[HSE06+rVV10 on r2SCAN+rVV10 geometries] single Zn atom on freestanding GaSe monolayer with one Se vacancy in the top Se layer (remark: not checked against measurements; a lower state that displaces an atom of the sheet isn't counted): penetration barrier through the sheet from the most stable site = 1.69 eV
[BEEF-vdW on rev-vdW-DF2 geometries] clean aluminum (111) surface, ordered monolayer of the carboxylic acid C19H38O2 (R-COOH → RCOO* + ½ H2, R = octadecyl) (remark: this kind of calculation missed its lab check): grafting density σ with minimum energy per molecule (σ = 3.63, 4.15 or 4.84) = 3.63 molecules/nm²
[r2SCAN-D4/SMD//B3LYP-D4] aqueous Si-N bond cleavage of SiF2-NH in the SiF2NH(SiH2NH)3 ring (silicon nitride cluster model) by water, model with 3 extra explicit waters, reacting associatively in pure water (remark: this method missed its lab check): G(INT3, adduct) − G(separated reactants) at 25 °C = -1.4 kJ/mol, fourth transition-state free energy with respect to infinitely separated reactants (silicon–nitrogen bond cleavage, 25 °C) = 12.4 kJ/mol, ΔGPC relative to isolated reactants (T = 25 °C) = -28.8 kJ/mol
[HISS] Cl dopant at the O site of amorphous Ga-Zn-O with cation ratio Ga:Zn = 1:5, in place of an O atom that had two Ga neighbors at 1.82 and 1.84 Å and one Zn neighbor at 1.98 Å (remark: a learned potential made the glass; not checked against measurements; one site in one model): Fermi level, counted upwards from the conduction band minimum, at which the ion takes two electrons and parts into a neutral O vacancy and a distant ion (charge +1) = -0.36 eV
[optB88-vdW//rev-vdW-DF2] adlayer of atomic Al on Al-terminated D023-ZrAl3(110), supercell area of 1.47 nm² (remark: not checked against measurements; lies above a mixture of thinner and denser layers in rev-vdW-DF2): integral formation energy per adsorbate at 4.1 nm⁻², Al(s) reference = 0.08 eV, integral formation energy per adsorbate at 6.1 nm⁻², Al(s) reference = 0.05 eV, integral formation energy per adsorbate at 8.2 nm⁻², Al(s) reference = 0.02 eV, integral formation energy per adsorbate at 10.2 nm⁻², Al(s) reference = 0.00 eV, integral formation energy per adsorbate at 12.2 nm⁻², Al(s) reference = -0.02 eV, integral formation energy per adsorbate at 14.3 nm⁻², Al(s) reference = 0.01 eV
[transition-state theory with Eckart tunneling on PBE0-D3(BJ)//ωB97X-D3(BJ)] the gas-phase abstraction Ru(PhEt)(chd) + F → Ru(cyclo[C(CHCH3)CHCHCHCHCH])(chd) + HF, PhEt: ethylbenzene, chd: 1,3-cyclohexadiene (remark: not checked against measurements; in ωB97M-V at 300 °C it's limited by collisions, so only an upper bound; overstated, as the saddle lies below the reactants): log₁₀ of the second-order rate constant (cm³ molecule⁻¹ s⁻¹) in the infinite-pressure limit at 100 °C = -9.3, log₁₀ of the second-order rate constant (cm³ molecule⁻¹ s⁻¹) in the infinite-pressure limit at 200 °C = -9.2, log₁₀ of the second-order rate constant (cm³ molecule⁻¹ s⁻¹) in the infinite-pressure limit at 300 °C = -9.2, log₁₀ of the second-order rate constant (cm³ molecule⁻¹ s⁻¹) in the infinite-pressure limit at 400 °C = -9.2
[RPBE//r2SCAN+rVV10] initially bare m-WO3(001) at an oxygen replacement density of 5.5 nm⁻², with 2 Cl taking the place of each O, 1.08 nm² supercell (remark: a rebuilt layer, which a real surface needn't reach): change in vacuum level on surface modification, aligned to the potential in the slab interior = 0.22 eV
[PBEsol on r2SCAN+rVV10 geometries] free-standing 4-cation-layer film of hexagonal P-3m1 La2O3 with (10-10) faces, orientation referred to a 3.9 Å × 3.9 Å × 6.1 Å cell, 2×1 periodic cell, after adsorption of 5 H2O per 48 Å² on each face (remark: the same calculation in r2SCAN+rVV10 missed its lab check; the bare film is only metastable): E_ads per H2O on the clean slab (negative if exothermic) = -1.402 eV